Computed values

[r²SCAN+rVV10] Fm-3m YSb(100) on a F-43m GaSb(100) substrate: shortest nearest-neighbor distance across the interface = 2.91 Å, potential step due to the interface dipole = -0.440 eV
[r²SCAN+rVV10 with HSE06 band edges] P63mc GaN(0001)B/P-3m1 ZrS2(0001) heterostructure, fit 2: barrier height for holes going from GaN to ZrS2 = 1.02 eV, barrier height for electrons going from ZrS2 to GaN = 2.55 eV
[r²SCAN] Si(001)/NiSi interface: γ_int = 1.37 J/m2
[HSE] ordered In0.5Al0.5N in No. 33: minimum vertical separation between the two lowest conduction bands near the CBM (HSE06, up to 5 eV) = 2.62 eV
[r²SCAN+rVV10] Im-3m Li(110) on a Pm-3n Nb3Sn(110) substrate: work of separation per unit area = 1.98 J/m2, shortest nearest-neighbor distance across the interface = 2.78 Å, ΔΦ (Li relative to Nb3Sn) = -0.469 eV
[r²SCAN+rVV10 with HSE06 band edges] P63/mmc Ru(0001) on R-3m CdCl2(0001), fit 2 (remark: this method failed a lab check: a barrier's change between two metals on one substrate): n-SBH = 0.489 eV, p-SBH = 4.37 eV
[r²SCAN+rVV10 with HSE06 band edges] P42/mnm MgF2(110)/R-3 ZnPtF6(01-12) heterostructure: barrier height for holes going from MgF2 to ZnPtF6 = -1.58 eV, barrier height for electrons going from ZnPtF6 to MgF2 = 3.78 eV
[r²SCAN+rVV10] C2/m Ga2O3(100) on a Pnma Mg2SiO4(100) substrate: work of separation per unit area = 1.22 J/m2, shortest nearest-neighbor distance across the interface = 1.93 Å, potential step due to the interface dipole = 1.30 eV